AgCu2AuSn2 (I4mm) by r²SCAN -> density of states within about 0.2 eV of the Fermi energy 0.299 states/eV per atom
ordered Sn0.5Si4.5C (P3), +1% equibiaxial strain in (0001) by PBE -> average electron effective mass 0.30 m_e
In2GaPAs2 (Imm2) by PET-OMat-S (machine-learned potential) -> G_VRH 29.96 GPa, Young's modulus (Voigt–Reuss–Hill average) 75.89 GPa, Poisson's ratio (Voigt–Reuss–Hill average) 0.267, Vickers hardness (empirical model) 4.524 GPa, isotropic aggregate VP 4.335 km s⁻¹, transverse acoustic velocity vT in polycrystalline form 2.446 km s⁻¹
YInGa2O6 (P-3m1), +1.5% biaxial strain in the (0001) plane by PET-OMAD-S (machine-learned potential) -> atomic volume 12.1 A^3/atom